Calculated properties

| Compound | Case | Theory | Remark | Result |
|---|---|---|---|---|
| adsorbed niobium cluster of 3 atoms on the clean Ti-terminated TiN(111) surface | lowest form found, unreacted with the surface | r²SCAN+rVV10 | this method missed its lab check; the program warned about an electronic state; the slab's magnetism may be an artefact | energy gain per atom on clustering of isolated adatoms (positive if clustering is favorable) 0.44 eV; energy cost of splitting off one atom as an isolated adatom 0.57 eV |
| 6-atom rhenium cluster on the (110) surface of tantalum | lowest form found, unreacted with the surface | RPBE | the same calculation in r2SCAN+rVV10 missed its lab check | energy gain per atom on clustering of isolated adatoms (positive if clustering is favorable) 0.19 eV; energy cost of splitting off one atom as an isolated adatom 0.52 eV; energy per metal atom referenced to the bulk phase of the metal 0.55 eV; Eb = (E_slab + n E_atom − E_cluster/slab)/n 6.50 eV; ΔE of fission into supported clusters of size 4 and 2 1.04 eV; ΔE of fission into supported clusters of size 3 and 3 1.00 eV |
| Mn_2/(2×2)-O/Ru(0001) (θ_O = 0.25 ML, O at hcp sites) | lowest form found, unreacted with the surface | GGA-PBEsol | the same calculation in r2SCAN+rVV10 missed its lab check; rests on an intact structure that is metastable against reacting with the surface | energy gain per atom on clustering of isolated adatoms (positive if clustering is favorable) 0.22 eV; energy cost of splitting off one atom as an isolated adatom 0.45 eV; Eb = (E_slab + n E_atom − E_cluster/slab)/n 3.71 eV |
| cluster of 5 palladium atoms on hydroxylated monoclinic HfO2(-111) with 2.3 terminal OH per nm² and 2.3 bridging OH per nm² | lowest form found, unreacted with the surface | rev-vdW-DF2 | the same calculation in r2SCAN+rVV10 missed its lab check; a cluster changed between flat and heaped in this method | energy gain per atom on clustering of isolated adatoms (positive if clustering is favorable) 0.16 eV; energy per metal atom referenced to the bulk phase of the metal 1.49 eV; Eb = (E_slab + n E_atom − E_cluster/slab)/n 2.53 eV; ΔE of fission into supported clusters of size 3 and 2 1.65 eV |
| Zn_6 on graphene | lowest form found, unreacted with the surface | rev-vdW-DF2 | the same calculation in r2SCAN+rVV10 missed its lab check; a larger cell may hold a lower, longer shape | energy gain per atom on clustering of isolated adatoms (positive if clustering is favorable) 0.14 eV; energy cost of splitting off one atom as an isolated adatom 0.15 eV; energy per metal atom referenced to the bulk phase of the metal 0.84 eV; Eb = (E_slab + n E_atom − E_cluster/slab)/n 0.27 eV; ΔE of fission into supported clusters of size 4 and 2 0.26 eV; ΔE of fission into supported clusters of size 3 and 3 0.48 eV |
| 3-atom zinc cluster on the (0001) surface of cobalt | lowest form found, unreacted with the surface | r²SCAN+rVV10 | this method missed its lab check; a much lower form may have been missed | energy gain per atom on clustering of isolated adatoms (positive if clustering is favorable) 0.04 eV; energy cost of splitting off one atom as an isolated adatom 0.13 eV; energy per metal atom referenced to the bulk phase of the metal -0.11 eV; Eb = (E_slab + n E_atom − E_cluster/slab)/n 1.80 eV |
| Zn_6 on bare wz-ZnO(10-10) | lowest form found, unreacted with the surface | r²SCAN+rVV10 | this method missed its lab check; a larger cell may hold a lower, longer shape | energy gain per atom on clustering of isolated adatoms (positive if clustering is favorable) 0.12 eV; energy cost of splitting off one atom as an isolated adatom 0.12 eV; energy per metal atom referenced to the bulk phase of the metal 0.48 eV; Eb = (E_slab + n E_atom − E_cluster/slab)/n 1.21 eV; ΔE of fission into supported clusters of size 4 and 2 0.60 eV; ΔE of fission into supported clusters of size 3 and 3 1.04 eV |
| a 2-atom Cu cluster on Si(100)-(2×1), with one Cl on each dimer atom | lowest form found, unreacted with the surface | GGA-PBEsol | the same calculation in r2SCAN+rVV10 missed its lab check; an atom lies within the surface; includes the cost of raising sunken adatoms to the surface; rests on an intact structure that is metastable against reacting with the surface | energy gain per atom on clustering of isolated adatoms (positive if clustering is favorable) 0.14 eV; energy cost of splitting off one atom as an isolated adatom 0.28 eV |